Calculated properties

We ran r2SCAN on La₂PuO₆ in Immm, No. 71 and found that its c-axis hole mass m_h,c is 4.3 m_e, its m_h* (∥ b) is 5.0 m_e and its hole effective mass along the a axis is 7.1 m_e.
When LiHgRhF₆ in P-31c, No. 163 is calculated with r2SCAN, the distance to the convex hull is 0.0 meV atom⁻¹, the cohesive energy E_c is 3.48 eV/atom, the density is 6.11 g/cm³ and the E_form (SOC) is -2.058 eV/atom.